DFT results

## InGaSb2 (P3m1)
DFT-LDA results
remark: doubtful
isotropic shear modulus μ (Hill approximation): 24.09 GPa
isotropic Young's modulus in the Voigt–Reuss–Hill (VRH) scheme: 62.20 GPa
elastic tensor component C11: 81.89 GPa
elastic tensor component C12: 37.31 GPa
elastic tensor component C13: 26.17 GPa
elastic tensor component C33: 103.4 GPa

## Al3As2Sb (P3m1)
SevenNet-l3i5 (machine-learned potential) results
isotropic shear modulus μ (Hill approximation): 26.55 GPa
isotropic Young's modulus in the Voigt–Reuss–Hill (VRH) scheme: 69.12 GPa
elastic tensor component C11: 93.85 GPa
elastic tensor component C12: 39.67 GPa
elastic tensor component C13: 37.37 GPa
elastic tensor component C33: 107.1 GPa

## MgO (F-43m), in the ZnO lattice
r²SCAN results
isotropic shear modulus μ (Hill approximation): 46.60 GPa
isotropic Young's modulus in the Voigt–Reuss–Hill (VRH) scheme: 124.7 GPa
elastic tensor component C11: 157.0 GPa
elastic tensor component C12: 113.8 GPa
elastic tensor component C44: 77.48 GPa
observed: unstrained MgO (Fm-3m): Young's modulus 315 GPa (ceramic, 293 K); unstrained MgO (periclase, Fm-3m): shear modulus 130.3 GPa (298 K, isotropic average)

## zinc-blende InBi
DFT-LDA results
isotropic shear modulus μ (Hill approximation): 15.40 GPa
isotropic Young's modulus in the Voigt–Reuss–Hill (VRH) scheme: 40.92 GPa
ΔE relative to P4/nmm: 44.86 meV per atom
νH: 0.329
polycrystalline longitudinal sound velocity: 2.890 km/s
transverse acoustic velocity vT in polycrystalline form: 1.459 km/s

## VTaNb2N4 (R-3m)
MACE-MPA-0 (machine-learned potential) results
isotropic shear modulus μ (Hill approximation): 66.88 GPa
isotropic Young's modulus in the Voigt–Reuss–Hill (VRH) scheme: 185.8 GPa
elastic tensor component C11: 378.1 GPa
elastic tensor component C12: 197.1 GPa
elastic tensor component C13: 251.5 GPa
elastic tensor component C33: 361.1 GPa

## CdTe (I-4m2), on the lattice of MnTe
GGA-PBEsol results
isotropic shear modulus μ (Hill approximation): 6.87 GPa
isotropic Young's modulus in the Voigt–Reuss–Hill (VRH) scheme: 20.07 GPa
elastic tensor component C11: 100.2 GPa
elastic tensor component C12: 79.18 GPa
elastic tensor component C13: 84.39 GPa
elastic tensor component C33: 85.19 GPa
observed: unstrained CdTe (F-43m): shear modulus 14 GPa (polycrystal, 298 K); unstrained CdTe (zincblende, F-43m): Young's modulus 37 GPa

## Sr2PbMnO6 (P-3m1)
CHGNet 0.3.0 (machine-learned potential) results
remark: not the ground state
isotropic shear modulus μ (Hill approximation): 12.92 GPa
isotropic Young's modulus in the Voigt–Reuss–Hill (VRH) scheme: 35.81 GPa
elastic tensor component C11: 95.95 GPa
elastic tensor component C12: 28.96 GPa
elastic tensor component C13: 21.99 GPa
elastic tensor component C33: 136.3 GPa

## MgGeN2 (R3m)
PBE+D3(BJ) results
isotropic shear modulus μ (Hill approximation): 60.25 GPa
isotropic Young's modulus in the Voigt–Reuss–Hill (VRH) scheme: 155.8 GPa
elastic tensor component C11: 227.5 GPa
elastic tensor component C12: 87.89 GPa
elastic tensor component C13: 51.16 GPa